* Mg4ZnO5 (space group C2/m): r²SCAN+U, scaled to measurement energy of Mn²⁺'s emission from r2SCAN+U 1.69 eV